beta-silicon nitride (space group P6₃/m), silicon vacancy, charge -3, spin 1/2, about Cs symmetry, nucleus: N with 2 Si at 1.65 to 1.66 Å, with the most spin by DFT-HSE06 => principal ¹⁴N hyperfine value (smallest in size) -8.38 MHz, principal ¹⁴N hyperfine value (middle in size) -9.74 MHz, principal ¹⁴N hyperfine value (largest in size) 99.3 MHz, core-polarization part of the isotropic ¹⁴N hyperfine coupling -36.0 MHz